First-principles data

Ba2SnSrTe4 (space group Amm2, No. 38) was studied in PET-OMAD-S (machine-learned potential), where its VRH shear modulus G equals 15.99 GPa, its Young's modulus E in the Hill approximation equals 40.78 GPa, its highest Gamma-point phonon wavenumber of the calculated cell equals 135.3 cm-1, its excess enthalpy over a mechanical mixture of Pmm2 Ba3SnTe4 and Pmm2 Sr3SnTe4 equals 11.31 meV atom⁻¹, its Poisson's ratio (Voigt–Reuss–Hill average) equals 0.275 and its longitudinal wave speed c_L in a polycrystal equals 3.101 km s⁻¹.
MgCd2STe2 (space group Cm) was studied in PBEsol, where its VRH shear modulus G equals 14.35 GPa, its Young's modulus E in the Hill approximation equals 38.88 GPa, its Poisson's ratio (Voigt–Reuss–Hill average) equals 0.355, its longitudinal wave speed c_L in a polycrystal equals 3.605 km s⁻¹ and its transverse acoustic velocity v_T in polycrystalline form equals 1.710 km s⁻¹.
Within PET-OMAD-S (machine-learned potential), Rh3BSn (space group I4/mcm) is found to have a VRH shear modulus G of 58.96 GPa, a Young's modulus E in the Hill approximation of 161.7 GPa, a C11 of 290.6 GPa, a C12 of 170.4 GPa, a C13 of 159.0 GPa and a C33 of 330.9 GPa.
AgCl6FrSn (space group P312, No. 149) was studied in r2SCAN, where its VRH shear modulus G equals 3.99 GPa, its Young's modulus E in the Hill approximation equals 10.93 GPa, its C11 equals 22.36 GPa, its C12 equals 14.56 GPa, its C13 equals 9.80 GPa and its C33 equals 17.26 GPa.
Within PET-OMat-S (machine-learned potential), Mo8NbTa2 (space group C2/m, No. 12) is found to have a VRH shear modulus G of 90.84 GPa, a Young's modulus E in the Hill approximation of 241.2 GPa, a Poisson's ratio (Voigt–Reuss–Hill average) of 0.328, a longitudinal wave speed c_L in a polycrystal of 5.612 km s⁻¹, a transverse acoustic velocity v_T in polycrystalline form of 2.840 km s⁻¹ and an elastic-constant Debye temperature T_D of 373.2 K.
Ni2Pt2Rh3 (space group Cmcm, No. 63) was studied in PET-OMat-S (machine-learned potential), where its VRH shear modulus G equals 98.81 GPa, its Young's modulus E in the Hill approximation equals 258.0 GPa, its highest Gamma-point phonon wavenumber of the calculated cell equals 230.0 cm-1, its excess enthalpy over a mechanical mixture of I4/mmm Rh3Ni4 and I4/mmm Rh3Pt4 equals -34.66 meV atom⁻¹, its Poisson's ratio (Voigt–Reuss–Hill average) equals 0.306 and its longitudinal wave speed c_L in a polycrystal equals 4.995 km s⁻¹.
Within MACE-MPA-0 (machine-learned potential), NpP (space group Pm-3m) is found to have a VRH shear modulus G of 27.08 GPa, a Young's modulus E in the Hill approximation of 75.82 GPa, a C11 of 171.4 GPa, a C12 of 103.5 GPa, a C44 of 23.27 GPa and a Poisson's ratio (Voigt–Reuss–Hill average) of 0.400.
Within PET-OMat-S (machine-learned potential), CoV5 (space group Cmmm, No. 65) is found to have a VRH shear modulus G of 51.67 GPa, a Young's modulus E in the Hill approximation of 142.0 GPa, a Poisson's ratio (Voigt–Reuss–Hill average) of 0.374, a longitudinal wave speed c_L in a polycrystal of 6.163 km s⁻¹, a transverse acoustic velocity v_T in polycrystalline form of 2.761 km s⁻¹ and an elastic-constant Debye temperature T_D of 396.3 K.
CsI2 (space group C2/m, No. 12) was studied in r2SCAN, where its VRH shear modulus G equals 2.46 GPa, its Young's modulus E in the Hill approximation equals 6.66 GPa, its Poisson's ratio (Voigt–Reuss–Hill average) equals 0.356, its longitudinal wave speed c_L in a polycrystal equals 1.726 km s⁻¹, its transverse acoustic velocity v_T in polycrystalline form equals 0.817 km s⁻¹ and its elastic-constant Debye temperature T_D equals 70.65 K.
Al4Co5Cr (space group P4/mmm, No. 123) was studied in PET-OMat-S (machine-learned potential), where its VRH shear modulus G equals 105.2 GPa, its Young's modulus E in the Hill approximation equals 264.6 GPa, its C11 equals 278.1 GPa, its C12 equals 136.5 GPa, its C13 equals 136.5 GPa and its C33 equals 265.3 GPa.
Within PET-OMat-S (machine-learned potential), HfSbY (space group P4/nmm, No. 129) is found to have a VRH shear modulus G of 36.27 GPa, a Young's modulus E in the Hill approximation of 94.50 GPa, a C11 of 103.6 GPa, a C12 of 76.24 GPa, a C13 of 52.77 GPa and a C33 of 149.6 GPa.
HfTaGa (space group Ima2) was studied in PET-OMat-S (machine-learned potential), where its VRH shear modulus G equals 74.22 GPa, its Young's modulus E in the Hill approximation equals 190.5 GPa, its Poisson's ratio (Voigt–Reuss–Hill average) equals 0.283, its longitudinal wave speed c_L in a polycrystal equals 4.354 km s⁻¹, its transverse acoustic velocity v_T in polycrystalline form equals 2.393 km s⁻¹ and its elastic-constant Debye temperature T_D equals 301.2 K.
In2N5Sc2Y (space group R3m, No. 160) was studied in PET-MAD-S 1.6 (machine-learned potential), where its VRH shear modulus G equals 109.2 GPa, its Young's modulus E in the Hill approximation equals 272.6 GPa, its C11 equals 354.3 GPa, its C12 equals 102.6 GPa, its C13 equals 86.90 GPa and its C33 equals 359.1 GPa.
Within HSE06, Al2B3InP3Sb3 (space group P31m, No. 157) is found to have a VRH shear modulus G of 60.97 GPa, a Young's modulus E in the Hill approximation of 149.2 GPa, an excess enthalpy over a mechanical mixture of P3m1 InBPSb and P3m1 AlBPSb of -5.346 meV atom⁻¹, a Poisson's ratio (Voigt–Reuss–Hill average) of 0.224, a hardness (Vickers, empirical estimate) of 9.207 GPa and a longitudinal wave speed c_L in a polycrystal of 6.132 km s⁻¹.
Within PET-OMAD-S (machine-learned potential), ordered SrPtGa0.5Al0.5 (space group Ibam, No. 72) is found to have a VRH shear modulus G of 18.98 GPa, a Young's modulus E in the Hill approximation of 51.03 GPa, a Poisson's ratio (Voigt–Reuss–Hill average) of 0.344, a longitudinal wave speed c_L in a polycrystal of 3.145 km s⁻¹, a transverse acoustic velocity v_T in polycrystalline form of 1.532 km s⁻¹ and an elastic-constant Debye temperature T_D of 181.1 K.
Au7Cu2 (space group P-31m, No. 162) was studied in EAM (force field), where its VRH shear modulus G equals 33.90 GPa, its Young's modulus E in the Hill approximation equals 95.07 GPa, its C11 equals 219.1 GPa, its C12 equals 140.4 GPa, its C13 equals 127.3 GPa and its C33 equals 232.5 GPa.